Within r2SCAN with HSE06 band edges, an erbium vacancy (V_Er) in NaErS2 (space group R-3m) (remark: further charges may be stable) is found to have a PL band width W(300 K) for electron capture by the -2 state of 0.43 eV.